DFT results

With ωB97X-D3(BJ), we obtain for gaseous SeOF4 (name: tetrafluorooxoselenium) a largest F-Se-O angle of 124 degrees.
With ωB97X-D3(BJ), we obtain for gaseous SeOF3 (name: trifluorooxoselenium) a largest F-Se-O angle of 108 degrees.